First-principles data

Compound & Symmetry & Theory & Volume by the RPA [Å³ per atom] \\
\hline
L21 Cu$_{2}$HfAl & - & the RPA on the volume (on r2SCAN's orbitals) & 14.71 \\
Fe$_{7}$Al$_{3}$ & R-3m & the RPA on the volume (on r2SCAN's orbitals) & 12.43 \\
ilmenite-type ZnTiO$_{3}$ & - & the RPA on the volume (on r2SCAN's orbitals) & 10.38 \\
NaYCl4 & P-1 & the RPA on the volume (on r2SCAN's orbitals) & 23.34 \\
La$_{2}$Ir$_{5}$B$_{4}$ & Fmmm & the RPA on the volume (on r2SCAN's orbitals) & 14.48 \\
Na$_{3}$BiZn$_{2}$O$_{6}$ & C2/m & the RPA on the volume (on PBEsol's orbitals) & 11.71 \\
Ti$_{3}$PtN & R-3c & the RPA on the volume (on r2SCAN's orbitals) & 13.66 \\
layered LiMoO$_{2}$ & R-3m & the RPA on the volume (on r2SCAN's orbitals) & 8.95 \\